1. RuNi6Cu in P4/mmm, tetragonal: PBEsol DOS near E_F (about ±0.4 eV) 1.570 states/eV per atom, spin polarization near the Fermi level -6.47 %, maximum atom-resolved spin moment 0.219 Bohr magnetons
2. Zr3Co2Cu3 in P31m: HSE06 DOS near E_F (about ±0.4 eV) 0.649 states/eV per atom
3. Nb4ZnAlC2 in P-6m2, hexagonal, Zn_C^×, 32-atom cell: HSE06 DOS near E_F (about ±0.4 eV) 0.355 states/eV per atom
4. HfZrSnN in P-6m2, hexagonal, Sn_Zr^×, 32-atom cell: r2SCAN mean radial shift ⟨Δr⟩ of the defect's first neighbours (negative if inward) 0.282 Å, maximum displacement of a host atom from its unrelaxed position 0.284 Å
5. WMoSSe3 in P2_1/m, monoclinic, nanosheet, 1 layer: LDA (remark: doubtful) ionisation energy 5.8 eV
6. Mg3V2O8 in Cmce, orthorhombic, Ge_V, 1 in 4: B3PW91 calculated largest gap near E_F 3.451 eV, net spin magnetization integrated over the cell 1 Bohr magnetons, maximum atom-resolved spin moment 0.325 Bohr magnetons; vs experiment: undoped Mg3V2O8 (Cmce): optical gap = 3.85 eV (fundamental absorption boundary, optical absorption)
7. CdAs2(001) in P4_12_12, tetragonal, 15.4 Å film: PBEsol calculated band gap 1.1 eV; vs experiment: bulk CdAs2 (I4122): band gap = 1.0 eV (298 K)
8. Ti6Al2N in Fm-3m, cubic: TASK DOS near E_F (about ±0.4 eV) 0.921 states/eV per atom
9. FrHPo in Amm2, orthorhombic, S_Po, 1 in 12: PET-MAD-S 1.6 (machine-learned potential) energy of substitution 0.1 eV
10. Hf2Sn2S5Se3 in Pm, monoclinic, v_Se^× (site 3 of 3), 24-atom cell: rVV10 (remark: doubtful: the moment doesn't fit the electron count, so bands are partly filled on this k-mesh) calculated largest gap near E_F 0.375 eV, calculated ε(lowest unoccupied) − ε(highest occupied) 0.000 eV
11. In2GaTe2Se in I4mm, tetragonal: r²SCAN+D4 formation enthalpy -0.4 eV/atom
12. Mg5Pd4In4 in P-1, triclinic: mBEEF DOS near E_F (about ±0.4 eV) 0.259 states/eV per atom
13. RhB in P63/mmc, neutral Rh-on-B antisite, 32-atom cell, B-rich: PBEsol E_form 5.1 eV
14. Ba5AgZn4(110) in P4/mmm, tetragonal, 11.3 Å film: HSE06 calculated band gap 0.0 eV
15. Sr3Ag8In3 in C2/m: HSE12 DOS near E_F (about ±0.4 eV) 0.378 states/eV per atom
16. Zr2NiAsP in P63/mmc, neutral P-on-As antisite, 30-atom cell: r²SCAN+rVV10 DOS near E_F (about ±0.4 eV) 0.255 states/eV per atom